monoclinic RhGeS3 in #12 was studied in r²SCAN+rVV10, where its in-plane electron mass equals 0.39 mₑ, its electron DOS effective mass equals 0.88 mₑ, its effective conduction band density of states (300 K) equals 2.1e+19 cm^-3, its E_CB2 − E_CB1 equals 0.81 eV, its mh equals 0.48 mₑ and its in-plane effective mass of holes equals 0.36 mₑ.
Within r²SCAN+rVV10, SiTe2 in P21/c is found to have an in-plane electron mass of 0.60 mₑ, an electron DOS effective mass of 0.75 mₑ, an effective conduction band density of states (300 K) of 1.6e+19 cm^-3, an E_CB2 − E_CB1 of 0.16 eV, a mh of 0.67 mₑ and an in-plane effective mass of holes of 0.70 mₑ.
monoclinic Cd2Br3F in #12 was studied in r²SCAN+rVV10, where its in-plane electron mass equals 0.36 mₑ, its electron DOS effective mass equals 0.36 mₑ, its effective conduction band density of states (300 K) equals 5.3e+18 cm^-3, its E_CB2 − E_CB1 equals 1.08 eV, its mh equals 1.3 mₑ and its in-plane effective mass of holes equals 0.92 mₑ.
Within r²SCAN+rVV10, triclinic ordered FeTe0.75Se0.25 in #1 is found to have an in-plane electron mass of 3.2 mₑ, an electron DOS effective mass of 5.3 mₑ, an effective conduction band density of states (300 K) of 3e+20 cm^-3, a gap to the next-higher conduction band in the same spin channel of 0.03 eV, a mh of 5.9 mₑ and an in-plane effective mass of holes of 4.1 mₑ.
monoclinic RhScCl6 in #5 was studied in r²SCAN+rVV10, where its in-plane electron mass equals 5.9 mₑ, its electron DOS effective mass equals 9.7 mₑ, its effective conduction band density of states (300 K) equals 7.6e+20 cm^-3, its E_CB2 − E_CB1 equals 0.05 eV, its mh equals 3.6 mₑ and its in-plane effective mass of holes equals 4.8 mₑ.
Within r²SCAN+U+rVV10, monoclinic MnHAsO4·H2O in #4 is found to have an in-plane electron mass of 0.46 mₑ, an electron DOS effective mass of 0.45 mₑ, an effective conduction band density of states (300 K) of 7.6e+18 cm^-3, a gap to the next-higher conduction band in the same spin channel of 0.44 eV, an energy separation to the opposite-spin conduction band minimum of 0.00 eV and a mh of 2.9 mₑ.
Within r²SCAN+rVV10, C2H2CuN3 in P-1 is found to have an in-plane electron mass of 1.7 mₑ, an electron DOS effective mass of 1.8 mₑ, an effective conduction band density of states (300 K) of 6e+19 cm^-3, an E_CB2 − E_CB1 of 0.20 eV, a mh of 3.3 mₑ and an in-plane effective mass of holes of 2.2 mₑ.
monoclinic InTeSe in #14 was studied in r²SCAN+rVV10, where its in-plane electron mass equals 0.33 mₑ, its electron DOS effective mass equals 0.73 mₑ, its effective conduction band density of states (300 K) equals 1.6e+19 cm^-3, its E_CB2 − E_CB1 equals 0.00 eV, its mh equals 0.47 mₑ and its in-plane effective mass of holes equals 0.40 mₑ.